With PET-OMat-S (machine-learned potential), we obtain for LiBaTlSb₂ (I4̄m2) a C44 of 3.14 GPa, a Voigt-Reuss-Hill Poisson ratio ν_VRH of 0.382, a longitudinal sound speed in the polycrystalline material of 2.525 km s⁻¹, a transverse sound velocity vt of the polycrystalline aggregate of 1.102 km s⁻¹ and a ΘD (elastic) of 116.5 K.

With EAM (force field), we obtain for Pt₅Pd (P2/m) an average volume per atom of 15.0 A^3/atom.